Calculated properties

We ran DFT-r2SCAN on orthorhombic LaNb6Sn6 (space group Immm) and found that its bandgap calculated with spin–orbit coupling (SOC) is 0.00 eV.